Simulation summary

compound  symmetry  functional  density of states at the Fermi energy [per eV per atom]
VWMo2  Fm-3m  r2SCAN meta-GGA  0.47
Y8Ga3Se4S  R-3m  r2SCAN meta-GGA  0.29